Computed values

## baddeleyite-type HfO$_{2}$, tantalum-strontium pair (Ta$_\text{Hf}$–Sr$_\text{Hf}$), charge 0, spin 1/2, about C1 symmetry, nucleus: Hf with 7 O at 2.03 to 2.23 Å, 3.09 Å from the atom with the most spin
DD-PBE0 on HSE06 geometries results
remark: the isotropic part lacks core polarization
isotropic hyperfine coupling constant of ¹⁷⁷Hf: -6.97 MHz
¹⁷⁷Hf dipolar HFC A$_{dip}$ (A∥ = A$_{iso}$ + 2A_dip): -0.32 MHz